Computed values

- monoclinic AlGaIn2S2Se2 in No. 8: rev-vdW-DF2 (remark: doubtful: the cell and its end members may not have kept one structure) energy relative to the composition-weighted average of In3GaSe2S2 and Al3GaSe2S2 in their Cm forms -11.42 meV atom⁻¹